Computed values

cubic strontium titanium trioxide, Gd substituting for Ti (Gd_Ti), chemical potentials referenced to the elemental phases | HSE06 (remark: a hybrid suits this metal reservoir poorly; the guest's 4f shell is frozen; not checked against measurements) | formation energy for E_F in the middle of the band gap: 2.80 eV | most stable charge state with the Fermi level at midgap: -1 e | defect formation energy at the valence band maximum (q = +1): 3.10 eV | defect formation energy at the valence band maximum (q = -1): 4.47 eV
amorphous In-Ga-Zn oxide (In:Ga:Zn = 5:1:6), O atom (bonded to 2 In, 1 Ga and 1 Zn; 3.11 Å from the defect) at an O vacancy holding one H (charge -1; as H on metal; the missing O was bonded to 4 In; nearest metals In at 1.5 Å, In at 2.1 Å, In at 2.2 Å, In at 2.5 Å and Zn at 3.7 Å) | LAK on r2SCAN geometries (remark: such values missed their lab check; a learned potential made the glass; it may ionize in a larger cell; metals trap two of the electrons, and in HSE06 such forms are almost never as stable as charge +1) | ¹⁷O NMR quadrupolar coupling parameter C_Q: 2.34 MHz
W/Ru(2 ML)/Rh(111) (single adatom, pseudomorphic film) | PBEsol (remark: the added element's arrangement is assumed) | closest Ru separation at the energetically most favourable adsorption site: 2.34 Å | Δz from the clean surface's topmost atom, at the most stable binding site: 1.73 Å | Bader partial charge at the energetically preferred site: 0.46 e | magnitude of the Hirshfeld atomic spin population N↑ − N↓ of the adatom at the minimum-energy site: 0.00 μB | energy cost of moving from the fcc to the hcp hollow: -0.556 eV
polar orthorhombic (Pca21) HfO2 with Ho on 12.5% of the cation sites and compensating vacancies on 3.12% of the O sites, stress-free, one quasi-random Hf28Ho4O62 cell, single domain, axis 1 the long one and 3 along the polarization as counted from fluorite | r2SCAN (remark: not checked against measurements) | elastic constant C44: 79 GPa | elastic constant C55: 62 GPa | elastic constant C66: 104 GPa
zincblende indium monophosphide, complex formed by H at an interstitial site and a vacancy on the In sublattice (H_i–V_In), charge -1, spin 1/2, about Cs symmetry, nucleus: In with 4 P at 2.55 to 2.57 Å, 2.56 Å from the atom with the most spin | DD-PBE0 on HSE06 geometries | net unpaired spin inside the atomic Voronoi polyhedron: 0.002 electrons
pseudomorphic Al0.25Ga0.75N layer on a GaN(0001) substrate, Ga atom (bonded to 4 N at 1.91 to 1.95 Å; 3.8 Å from the defect's centre; 1.0 Å into the GaN from the interface at the Ga face (0001) of GaN) at interstitial H (charge -1; 2.3 Å into the Al0.25Ga0.75N from the interface at the Ga face (0001) of GaN) in a stack | HSE06 ΔSCF (remark: atoms' shifts narrowly missed their lab check; one small model of the interface; the alloy is an ordered stand-in) | Ga 2p CLS vs. the mean BE in the defect-free GaN interior: -0.42 eV
Fe at the Mo(110)/TiN(111) coincidence interface with Ti-terminated TiN, solute occupying the most compressed Mo site, one per 0.98 nm², surface cells matched 14:13, rotated by 0.8°, TiN strained 0.2% and -2.7% | r2SCAN (remark: not checked against measurements; an idealized interface, with no sites tried inside the TiN) | impurity segregation energy with respect to the substitutional position in bulk Mo (negative = attractive): 0.12 eV
surface reaction SiCl4* → SiCl3* + Cl* on CoSi (100), Co/Si-terminated, carrying 1.9 EtCp per nm² beforehand, lateral cell area: 1.56 nm² | r2SCAN+rVV10//rev-vdW-DF2 (remark: the same calculation in rev-vdW-DF2 missed its lab check on clean surfaces' barriers; any barrier to entering the layer is left out; DFT didn't follow the whole path; the slab's lower magnetic state isn't used) | energy of the activated complex relative to the reactant in the gas phase: -0.11 eV
wurtzite gallium mononitride, Mo at an interstitial site (Mo_i), charge +2, spin 1, about Cs symmetry, nucleus: Ga with 4 N at 1.91 to 1.99 Å, 3.87 Å from the atom with the most spin, mean of 2 alike | r2SCAN on HSE06 geometries | e²qQ/h for ⁶⁹Ga: 19.3 MHz | net unpaired spin inside the atomic Voronoi polyhedron: 0.002 electrons
Cl-terminated m-HfO2(-111) (9.2 Cl nm⁻²), reaction Hf(OiPr)2* + Cl* + iPrOH(g) → Hf(OiPr)3* + HCl(g) at a top Hf atom (originally bonded to 4 O and 3 Cl), A = 1.31 nm² per surface cell | rev-vdW-DF2//r2SCAN+rVV10 (remark: not checked against measurements; includes the strain of a crowded layer; may include a rearrangement of the surface) | reaction energy for uptake of the ligand: -0.02 eV
low-density amorphous InGaZnO4 (4.75 g/cm³), O atom (neighbours Zn at 2.03 Å (which has 4 O), In at 2.06 Å (3 O), In at 2.08 Å (5 O); 5.52 Å from the defect) at an O vacancy holding one H (charge 0; as H on metal; the missing O was bonded to 1 In, 1 Ga and 1 Zn; nearest metals In at 2.1 Å, Zn at 2.1 Å, Ga at 3.0 Å, Ga at 3.5 Å and Zn at 3.7 Å) | r2SCAN (remark: a learned potential made the glass; this form is never the stable one in HSE06) | local s spin magnetization inside the PAW sphere: 0.008 electrons | α minus β p-electron population in the atom's PAW sphere: 0.111 electrons
the aqueous cleavage of the Sn-N bond of Sn(OH)3-NHSn(OH)3 (a cluster model of the oxidised surface of a nitride of Sn) by H2O2 (keeping its O-O bond), 3 further explicit waters, etchant at 1 mol/L, an alternative to the lowest path found, a path on which the metal first binds the new group | ωB97M-V/SMD//B3LYP-D4 (remark: this method missed its lab check; rough, as a constrained structure stands in for a saddle; the metal has fewer neighbors than in many solids, so may react far more easily than its film; the metal may hold too few waters; ωB97M-V's barriers on metals are below measured ones; forms with a further bridge, which can be much lower, were left out) | largest free energy barrier at 25 °C measured from the reactants or any preceding minimum: 64.8 kJ/mol
amorphous-phase Ga2O3, O atom (bonded to 3 Ga; 2.99 Å from the defect) at interstitial H (charge -1; as a hydroxyl; nearest metals Ga at 2.4 Å, Ga at 2.6 Å, Ga at 2.6 Å, Ga at 2.7 Å and Ga at 2.8 Å) | r2SCAN (remark: not checked against measurements; a learned potential made the glass; metals trap two of the electrons; includes a lasting rearrangement of the glass; without the cell's charged background, about 0.2 eV higher per unit of positive charge; with the core hole its sign may differ) | initial-state oxygen 1s core-electron binding energy minus its mean value in the film without defects: -0.06 eV | initial-state ΔBE(O 1s) vs. the same atom without the defect: -0.25 eV
pre-reactive complex for gas-phase ligand exchange between HfH(CH3O)3 and AlH3 to form HfH2(CH3O)2 and AlH2(CH3O), spin singlet | ωB97X-D3(BJ) | Al–O distance (bond formed in the reaction): 3.79 Å | Mayer bond order of the Al–O bond formed in the reaction: 0.00
fluorinated hexagonal (wurtzite) ZnO(10-10) with a surface F density of 11.9 nm⁻², surface Zn atom (bonded to 3 F and O, and to O of the adsorbate; 1.2 Å below the adsorbate-free surface's top heavy atom) beside intact adsorbed HCOOH, adsorbed at a surface density of 0.75 × 10¹⁴ per cm² | PBEsol ΔSCF on r2SCAN+rVV10 geometries (remark: its lab check passed, but had no case like this; the surface is metastable, as it has a lower form; its calibration, in a metal, may not carry over; at best metastable, as a reacted form is lower) | Zn 2p3/2 core ionization energy (relative to the vacuum level of the surface with no adsorbate, calibrated using one experimental peak): 1028.07 eV
cleavage of the Ti–O bond by aqueous HF2⁻ in the Ti(OH)3-OTi(OH)3 cluster model of TiO2, 4 additional explicit H₂O, etchant at 1 mol L⁻¹, path starting with binding of the new group at the metal center | B3LYP-D4/C-PCM (remark: this method missed its lab check; the metal has fewer neighbors than in many solids, so may react far more easily than its film; the metal may hold too few waters; ωB97M-V's barriers on metals are below measured ones; forms with a further bridge, which can be much lower, were left out) | G(top) − G(bottom) at 25 °C for the two points that set the ωB97M-V barrier: 38.2 kJ/mol